r²SCAN predicts that CdVO₃ (Cmcm, orthorhombic) has a formation energy of -2.10 eV/atom.

r²SCAN predicts that LaLuAl₂O₆ (Pmc2₁, orthorhombic) has a magnetic moment of 0.00 μB/atom.

GGA-PBE predicts that EuAuSb (P6₃/mmc, hexagonal) has a formation energy of -0.88 eV/atom.

r²SCAN gives NaV₂Se₂F (I4mm, tetragonal) a density of 3.95 g/cm³, an energy above competing phases of 170 meV/atom and a cohesive energy of 4.25 eV/atom.

r2SCAN+D4 predicts that Ga₂SiBr₆ (P-1, triclinic) has an energy above competing phases of 63 meV/atom.

HSE gives K₂PdO₂ (Immm, orthorhombic) a calculated band gap of 3.31 eV.

r²SCAN predicts that LiAcS₂ (P2₁2₁2₁, orthorhombic) has a volume of 27.5 Å³/atom.

r2SCAN+rVV10 predicts that Ca₃AlSb₃ (Cmce, orthorhombic) has a density of 4.03 g/cm³, an energy above competing phases of 27 meV/atom and a cohesive energy of 3.68 eV/atom. Experiment gives Ca3AlSb3 (Pnma) a density of 4.14 g/cm³ (theoretical density from unit cell).